formula & space group & functional & bulk modulus K [GPa] \\
\hline
hexagonal Mg$_2$IrSi & P6$_3$/mmc & DFT-LDA & 123 \\
Ti$_2$ZnN MAX phase & - & DFT-LDA & 164 \\